Calculated properties

Calculations on a slab model of the monoclinic ZrO2 (111) surface (P21/c, free-standing, 5 cation layers) (after adsorption of 6 H2O per 49 Å² on each of the two surfaces) with one-shot HSE06 on r2SCAN+rVV10 orbitals and geometries (remark: this method missed its lab check; some molecules are loosely bound and turn easily; sensitive to the arrangement of H; the k-mesh can miss a band edge) yield an ionization energy (IE) from the bulk VBM to the mean vacuum level of the two faces of 6.92 eV. Calculations on a slab model of the monoclinic HfO2 (101) surface (P21/c, free-standing, 8 cation layers) (after adsorption of 2 H2O per 41 Å² on each of the two surfaces) with one-shot HSE06 on r2SCAN+rVV10 orbitals and geometries (remark: this method missed its lab check; sensitive to the arrangement of H; the k-mesh can miss a band edge) yield an ionization energy (IE) from the bulk VBM to the mean vacuum level of the two faces of 7.84 eV.